Computed values

| Crystal | Space group | Case | Theory | Remark | E$_f$ [eV atom⁻¹] | observed |
|---|---|---|---|---|---|---|
| NbSiAs | P4/nmm, #129 | - | SCAN | doubtful: it includes the strain energy of another functional's geometry | -0.63 | - |
| Ag$_2$O$_3$ | Fdd2, #43 | - | optB88-vdW | doubtful: it includes the strain energy of another functional's geometry | -0.22 | formation enthalpy 0.0703 eV/atom (298 K) |
| BaAg2ZnGe | Imm2 | - | GGA-PBEsol | - | -0.24 | - |
| Ti2Mn | I4/mmm | - | PET-OMat-S (machine-learned potential) | - | -0.20 | - |
| Hf$_2$OsIn$_3$ | P6$_3$/mmc, #194 | - | GGA-PBEsol | - | 0.01 | - |
| RbGaAsH | P63mc | - | MS0 | doubtful: it includes the strain energy of another functional's geometry | -0.44 | - |
| Hf$_4$GaGe | P4/mbm, #127 | SL with (m, n) = (2, 2) | r²SCAN | - | -0.60 | - |
| ScGaNb$_2$O$_8$ | P2, #3 | SL with (m, n) = (1, 1) | HSE | - | -2.87 | - |
| rutile NbO$_2$ | P4$_2$/mnm, #136 | - | MACE-MPA-0 (machine-learned potential) | - | -2.59 | formation enthalpy -797 kJ/mol (rutile type) |
| MoTeSeF | P2/m, #10 | SL with (m, n) = (1, 1) | HSE | doubtful: it includes the strain energy of another functional's geometry | -0.61 | - |
| Nb$_2$MoCu | P4/mmm, #123 | - | GGA-PBEsol | - | 0.01 | - |
| Co$_2$Ni$_3$Pt$_3$Al$_4$ | Pm, #6 | SL with (m, n) = (1, 1) | r²SCAN | doubtful: it includes the strain energy of another functional's geometry | -0.48 | - |
| Mo$_2$Fe$_3$Co$_2$Ni$_3$ | Pc, #7 | SL with (m, n) = (2, 2) | MACE-MPA-0 (machine-learned potential) | - | 0.03 | - |
| CaCo$_2$SiGe | I4mm, #107 | - | HSE | doubtful: it includes the strain energy of another functional's geometry | -0.34 | - |
| tetragonal Mo$_2$B | I4/mcm, #140 | - | r2SCAN+SOC | - | -0.33 | formation enthalpy -106.8 kJ/mol (tetragonal) |
| SrNiRuSiGe | P-4m2, #115 | SL with (m, n) = (2, 2) | GGA-PBEsol | - | -0.58 | - |
| TiNbC | P3m1 | 3 + 3 superlattice | PBEsol+D3(BJ)-ATM | - | -0.59 | - |
| Cd$_2$SiGeN$_4$ | I-4, #82 | SL with (m, n) = (1, 1) | DFT-LDA | doubtful: it includes the strain energy of another functional's geometry | -0.74 | - |
| HfRuGe | P-6m2, #187 | - | GGA-PBEsol | - | -0.58 | - |
| SrLiIn2Sn | I4mm | - | vdW-DF-cx | doubtful: it includes the strain energy of another functional's geometry | -0.44 | - |
| BaSrMgZnSi$_2$ | Pm, #6 | SL with (m, n) = (2, 2) | DFT-LDA | doubtful: it includes the strain energy of another functional's geometry | -0.39 | - |
| WRe$_4$Al | F-43m, #216 | - | rMS-RPBEl | doubtful: it includes the strain energy of another functional's geometry | 0.28 | - |
| WVS4 | Cmm2 | - | r2SCAN+rVV10 | doubtful: it includes the strain energy of another functional's geometry | -1.00 | - |
| KBaP | F-43m, #216 | - | r²SCAN | - | -0.88 | - |